Computed values

1. polar orthorhombic (Pca21) ZrO2 with Ba on 3.12% of the cation sites and Mo on 3.12% of the cation sites, fully relaxed (zero stress), one Zr30BaMoO64 SQS realization, single ferroelectric domain, Voigt axes 1 ∥ long lattice vector and 3 ∥ P counted from fluorite: r²SCAN (remark: not checked against measurements) d33,f piezo coefficient of a clamped thin film (c-axis direction) -7.01 pm/V
2. scission of surface-bound CHNC into surface-bound CH and CN on the Al/Ru termination of RuAl(110): harmonic transition-state theory on RPBE//rev-vdW-DF2 log10 of the forward rate constant in s⁻¹ at 200 °C 8.2, log10 of the forward rate constant in s⁻¹ at 300 °C 9.0, log10 of the forward rate constant in s⁻¹ at 400 °C 9.6, log10 of the site-normalized backward rate constant in s⁻¹ at unit coverages, 300 °C 1.4
3. La–Sc co-doped polar o-phase ZrO2 (Pca2_1) with La on 6.25% and Sc on 6.25% of cation sites, compensated by vacancies on 3.12% of O sites, stress-free, single Zr28La2Sc2O62 special quasirandom structure, lowest-barrier path found without constraints for polarization reversal in 32 formula units: LDA (remark: not checked against measurements; a more distorted form of the stress-free polar phase is lower; the saddle is unconfirmed) switching barrier Eb 1.7 meV per formula unit
4. Ge(110), with one F on each top Ge atom, etch step (*Ge)GeF3 + H2O(g) → *GeH + GeF3(OH)(g) (H2O breaking the last Ge-Ge back bond; once the site has reacted with 2 F2), 1.36 nm² cell: HSE06-D3(BJ)//r²SCAN+rVV10 (remark: its k-points omit Γ, so the gap may be too wide) computed energy gap Eg of the thin slab with its surface states prior to the reaction 2.37 eV, slab valence band maximum (VBM) including surface states, relative to vacuum, before reaction -7.98 eV, pre-reaction lowest unoccupied energy level of the slab with respect to vacuum -5.62 eV